Calculated properties

According to r2SCAN, Gd on Zr's site in PbZrO3 (space group Pbam) (remark: this charge state isn't settled) has a gadolinium Bader net charge at a total defect charge of +1 of 2.20 e and a gadolinium Bader net charge at a total defect charge of -1 of 2.18 e.
At the r2SCAN+rVV10 level, the band of the rock of CH3 bonded to C (mixed with the rock of CH2 bonded to two C; rock of CH2 bonded to C and Si; the 3rd highest in wavenumber of 3 such; one mode per cell) at the reacting site after the step Si-H* + Si(nPr)Cl3 → Si-Si(nPr)Cl2* + HCl on Si(100)-(2×1) with the dangling bond of each dimer atom saturated by H (cell area 1.2 nm²) (remark: the product may have lower forms) shows a harmonic frequency ω of 802 cm^-1 and a harmonic frequency of the deuterated isotopologue (D replacing H) of 617 cm^-1.
At the PBEsol level, Hf0.5Zr0.5O2 (polar orthorhombic Pca2₁) doped with Ga on 6.25% of the cation sublattice and charge-balanced by vacancies on 1.56% of O sites ((001) film, +2% biaxial strain, Hf15Zr15Ga2O63 SQS cell, single domain, axis 1 = long axis, axis 3 ∥ P (fluorite reference)) (remark: not checked against measurements) shows a C11 of 227 GPa, a C22 of 341 GPa, a C33 of 345 GPa, a C23 of 113 GPa, a C13 of 76 GPa and a C12 of 69 GPa.
According to rev-vdW-DF2//r2SCAN+rVV10, tricarbonyl(trimethylenemethane)ruthenium adsorbed on a full inhibitor layer of 1,3-dimethylimidazol-2-ylidene (bound by IMe → C5H7N2* + ½ H2; 3.8 per nm²), less one molecule per cell, on pristine Ru(0001) (1.57 nm² supercell) (remark: not checked against measurements; the adsorbed precursor has a lower state, perhaps behind a barrier) has a molecular ΔE_ads (negative for binding) of -0.70 eV.
At the PBEsol level, Sc/Sb co-substituted rutile TiO2 (1 Sc and 1 Sb per 8 f.u., each replacing one Ti) (most stable configuration found, fully relaxed, C2/m symmetry, ideal rutile axes, a ≤ b) (remark: the same calculation in PBEsol on the r2SCAN+rVV10 structure missed its lab check) shows an optical relative permittivity parallel to a of 6.23, an ε^∞_bb of 6.23 and an optical permittivity ε_∞ along c of 7.18.
At the r2SCAN + Landauer transport level, the Al-terminated θ-CuAl2(110) / 8.2 Cl atoms per nm² / Al2-terminated θ-CuAl2(110) junction (listed from the bottom up, close-packed rows parallel) (remark: this method missed its lab check on sharp joins of pure metals; an idealized interface; tunneling, so only an order of magnitude) shows a specific resistance (resistance × area) of 267 fΩ m², a 1 − T̄ (T̄ = mean electron transmission probability) of 99.6 % and a ballistic Landauer conductance per unit area of 0.003728 ×10¹⁵ S/m².
At the r2SCAN level, an O atom (bonded to 2 In and 2 Zn; 2.62 Å from the defect) at interstitial H (charge -1; as H on metal; nearest metals In at 1.8 Å, Zn at 1.9 Å, In at 2.3 Å, Ga at 2.5 Å and Zn at 3.4 Å) in amorphous InGaZnO_x (In/Ga/Zn molar ratio 5/1/3) (remark: such values missed their lab check; a learned potential made the glass; usually not the lowest form at this charge) shows a ¹⁷O quadrupolar coupling constant C_Q of 2.50 MHz and a η (EFG) of 0.31.
At the ωB97M-V/SMD//B3LYP-D4 level, the aqueous cleavage of the Si-O bond of Si(OH)F2-OSi(OH)3 (a cluster model of SiO2) by F⁻ (3 further explicit waters, etchant at 1 mol/L, associative path) (remark: this method missed its lab check) shows a Gibbs free energy barrier at 25 °C (largest rise from the reactants or any preceding minimum) of 71.3 kJ/mol, a per-bond log10 TST rate (rate in s⁻¹) for 1 M etchant at T = 25 °C of 0.3 and a log_10 of the per-bond second-order Eyring rate constant (M⁻¹ s⁻¹) at 25 °C in the dilute limit of 5.4.
According to r2SCAN, an O atom (bonded to 4 In; 3.96 Å from the defect) at an O vacancy (charge +2; the missing O was bonded to 4 In; nearest metals In at 1.9 Å, In at 2.3 Å, In at 2.6 Å, In at 2.8 Å and In at 3.0 Å) in amorphous In2O3 (remark: such values missed their lab check; a learned potential made the glass) has a ¹⁷O quadrupolar coupling constant C_Q of 1.19 MHz and a η (EFG) of 0.20.
At the PBEsol + defect scattering theory level, the Al self-interstitial in monoclinic AuAl (space group P21/m, monoclinic) (unit cell angle β = 92°) (remark: not checked against measurements) shows a Δρ_0,avg/c in the dilute limit of 8.03 μΩ cm per at.%.
At the r2SCAN level, an O atom (bonded to 4 In at 2.07 to 2.28 Å) in amorphous In-Ga-O with In:Ga = 2:1 (quenched, defect-free, sample ID 2) (remark: such values missed their lab check; a learned potential made the glass) shows a ¹⁷O quadrupolar coupling constant C_Q of -1.80 MHz and a η (EFG) of 0.27.
At the PBEsol level, the band of the symmetric C-H stretch of CH2 bonded to two C (mixed with the symmetric C-H stretch of CH2 bonded to C and Si; one mode per cell) at the reacting site after the step O-H* + Si(nPr)Cl3 → O-Si(nPr)Cl2* + HCl on a-SiO2 (4.1 OH/nm²) (cell area 1.5 nm²) (remark: such values missed their lab check in r2SCAN+rVV10; one small patch, and a learned potential made the glass; the product may have lower forms) shows a harmonic frequency ω of 2951 cm^-1.
At the r2SCAN+rVV10 level, a free-standing ZrO2 slab (parent phase: monoclinic P21/c, orientation: (-101), cation layers: 8) (double-sided HF adsorption, 3 per side per 35 Å² cell) (remark: not checked against measurements; rough) shows a triplet–singlet energy difference (positive when the singlet is lower) of 4.6 eV.
At the r2SCAN level, ZrO2 (polar orthorhombic Pca2₁) doped with Sr on 6.25% of the cation sublattice and charge-balanced by vacancies on 3.12% of O sites ((001) film, 0% biaxial strain, Zr30Sr2O62 SQS cell, single domain, axis 1 = long axis, axis 3 ∥ P (fluorite reference)) (remark: not checked against measurements) shows a C11 of 320 GPa, a C22 of 334 GPa, a C33 of 343 GPa, a C23 of 112 GPa, a C13 of 100 GPa and a C12 of 124 GPa.
At the harmonic transition-state theory on optB88-vdW//rev-vdW-DF2 level, the reaction O2* → 2 O* on Si-terminated hexagonal MoSi2(10-11) (remark: the same calculation in rev-vdW-DF2 missed its lab check on barriers; a lower minimum than the products' lies just after the saddle; it probably has a faster way to split) shows a common logarithm of the rate constant of the back reaction in s⁻¹ per site, at 300 °C and unit coverages of -21.9.
At the r2SCAN+rVV10 level, polar orthorhombic ZrO2 containing Si on 3.12% of cation sites and uncompensated V_O on 3.12% of O sites (fully relaxed, single Zr31SiO62 SQS) shows a mean Born effective charge on Si atoms of 4.38 e, a mean Born effective charge on Zr atoms of 5.25 e and a mean Born effective charge on O atoms of -2.70 e.
At the scalar-relativistic PBE0 level, a pair of neutral H and Cu atoms in vacuum (lowest potential curve found, separated-atom asymptote set to zero) (remark: not checked against measurements) shows a pair interaction energy at an interatomic distance of 0.25 Å of 398.3 eV, a pair interaction energy at an interatomic distance of 0.3 Å of 255.0 eV, a pair interaction energy at an interatomic distance of 0.35 Å of 168.5 eV, a pair interaction energy at an interatomic distance of 0.4 Å of 114.5 eV, a pair interaction energy at an interatomic distance of 0.45 Å of 79.89 eV and a pair interaction energy at an interatomic distance of 0.5 Å of 56.91 eV.
At the LAK on r2SCAN geometries level, an O atom (bonded to 2 In and 2 Ga at 1.91 to 2.24 Å) in InGaZnO4 (amorphous) (quenched, defect-free, sample ID 2) (remark: such values missed their lab check; a learned potential made the glass) shows a ¹⁷O quadrupolar coupling constant C_Q of 1.95 MHz.
At the LC-ωPBE-D3(BJ)/SMD//B3LYP-D4 level, the reaction of Si(OH)2(NH2)(OSiH3) with H2O in water to give Si(OH)3(NH2) and SiH3(OH) (non-ionized species at 1 mol·L⁻¹ in pure water, solvent not modeled explicitly) (remark: checked against only a few measurements) shows a Δ_rG(25 °C) of 6.9 kJ/mol.
According to RPBE on r2SCAN+rVV10 geometries, Hf/1H-MoS2 free-standing monolayer with a four-S vacancy cluster made of two adjacent empty columns (one Hf atom) (remark: not checked against measurements; a trap on the path costs more to leave; leaving the opening costs more) has a penetration barrier through the sheet from the landing site of 2.54 eV.
According to r2SCAN+rVV10, one HF molecule in organosilicate glass (SiCOH) with CH3/Si = 1 (Si22C22O33H66 model) (diffusion bottleneck in a single cell, its center 1.59 Å from the closest atom of the guest-free glass, closest contact d(H···H) = 1.98 Å) (remark: the glass is a bond-switching model) has a length of the diffusive jump over the energy barrier of 2.3 Å, a maximum displacement of any glass atom between the initial and final states of the hop of 1.8 Å, a diffusion barrier of that individual hop from its less stable site, with coarser settings of 0.16 eV and a single-jump E_a from the more stable side (coarser settings) of 0.20 eV.
According to PW6B95-D3(BJ)//ωB97X-D3(BJ), the gas-phase reaction MoH2Cp2 + Si(OSiH3)3 → MoHCp2 + SiH(OSiH3)3 (second reactant: a molecular model of an E′ centre, which is a threefold Si with an unpaired electron; surface modeled: silica) (remark: not checked against measurements) has a ΔH_r(T = 298 K) of -127.2 kJ/mol.
According to PBE0-D3(BJ)/SMD//B3LYP-D4, the aqueous reaction NH3 + Si(OH)3(OSiF(OH)2) → SiF(OH)2(NH2) + Si(OH)4 (undissociated molecules at 1 mol/L in pure water, no explicit solvent) (remark: checked against only a few measurements) has a Δ_rG(25 °C) of 40.6 kJ/mol.
According to PBE0-D3(BJ)//ωB97X-D3(BJ), the gas-phase dissociative ionization e⁻ + GeMe3Et → GeMe2Et + CH3⁺ + 2 e⁻ (remark: not checked against measurements) has a thermodynamic threshold (T = 0 K) of 13.33 eV.
At the r2SCAN+rVV10 level, the removal of one surface atom as GaCl3(g) on (0001)-oriented GaN with OH (θ = 0.75) and H2O (θ = 0.25) on separate top Ga atoms, after Cl-for-OH substitution at an areal density of 5.7 × 10¹⁴ cm⁻² (1.05 nm² surface cell) (remark: not checked against measurements; a rebuilt layer, which a real surface needn't reach; an upper bound; the polar slab has an unscreened field; the starting surface has a lower form) shows an E_rem, lowest value among the sites found, any ligands sourced from the surface of 4.79 eV.
According to HSE06 on r2SCAN+rVV10 geometries, tetragonal (P42/nmc) ZrO2 with Ca on 3.12% of the cation sites and compensating vacancies on 1.56% of the O sites (clamped to the polar phase's (001) plane at -1% biaxial strain, in its own lowest orientation, one quasi-random Zr31CaO63 cell) (remark: not checked against measurements) has an E_HOMO − E_HOMO(polar Pca2_1 film), anion-aligned of -0.07 eV and an anion-aligned conduction band edge, with the polar Pca21 film's conduction band edge as zero of 0.39 eV.
According to B2GP-PLYP-D3(BJ)//ωB97X-D3(BJ), CH3CHFCH3 → CH3CHFCH2 + H (gas phase) (parent molecule: 2-fluoropropane) (remark: not checked against measurements) has a bond dissociation energy D_0 of 4.28 eV.
According to scalar-relativistic r2SCAN, an isolated pair of neutral Pd and In atoms (lowest electronic state found, relative to the separate atoms) (remark: not checked against measurements) has a pair interaction energy at an interatomic distance of 1.4 Å of 43.59 eV, a pair interaction energy at an interatomic distance of 1.5 Å of 26.91 eV, a pair interaction energy at an interatomic distance of 1.6 Å of 16.06 eV, a pair interaction energy at an interatomic distance of 1.8 Å of 4.454 eV, a pair interaction energy at an interatomic distance of 2 Å of -0.305 eV and a pair interaction energy at an interatomic distance of 2.2 Å of -2.081 eV.
According to a collision-limit estimate on r2SCAN-D4//PBE0-D3(BJ), the gas-phase reaction CoCp(CO)(SMe2) → CoCp(SMe2) + CO (remark: not checked against measurements; a ground state's spin is unsure) has a log10 of the upper-bound first-order rate constant (s⁻¹) in the high-pressure limit at 200 °C of -2.0, a log10 of the upper-bound first-order rate constant (s⁻¹) in the high-pressure limit at 300 °C of 1.7 and a log10 of the upper-bound first-order rate constant (s⁻¹) in the high-pressure limit at 400 °C of 4.3.
According to r2SCAN+rVV10 on rev-vdW-DF2 geometries, an ordered monolayer of the carboxylic acid C7H6O2 (R-COOH → RCOO* + ½ H2, R = phenyl) on clean molybdenum (110) surface (4.77 molecules/nm², 2 per cell) (remark: not checked against measurements; a carboxylate has bent over, and binds through its carbon too) has a SAM formation energy per molecule vs the unfunctionalized surface and gas-phase precursor (negative if exothermic) of -2.68 eV.
At the transition-state theory on r2SCAN+rVV10 level, the reaction ethanedithiol → C2H5S2* + H* (by S-H scission, on the surface's metal atoms; ethanedithiol = 1,2-ethanedithiol) on clean TiN(100) surface (1.16 nm² supercell, gas pressure 10 Pa) (remark: this method missed its lab check on sticking probabilities; a structure isn't fully relaxed; assumes that the H is carried off; its electronic state is in doubt; with estimated vibrations) shows a log10 of net reaction events per site per second at 150 °C, disregarding competing reactions of 4.4, a log10 of net reaction events per site per second at 250 °C, disregarding competing reactions of 4.4, a log10 of net reaction events per site per second at 350 °C, disregarding competing reactions of 4.2 and a log10 of net reaction events per site per second at 450 °C, disregarding competing reactions of 3.8.
According to ωB97M-V//PBE0-D3(BJ), the gas-phase reaction CrCp2 + HF → CrCpF + CpH (remark: not checked against measurements; unsure, as CCSD(T) disagrees; a ground state's spin is unsure; the products need a change of spin; the barrier from the reactants' complex may be much higher) has a ΔH^‡ at 298 K for one step, referenced to isolated reactants of 97.8 kJ/mol, a single-step Gibbs energy of the transition state relative to separated reactants at 298 K and 1 bar of 140 kJ/mol, a single-step Gibbs energy of the transition state relative to separated reactants at 500 K and 1 bar of 169 kJ/mol and a single-step Gibbs energy of the transition state relative to separated reactants at 700 K and 1 bar of 197 kJ/mol.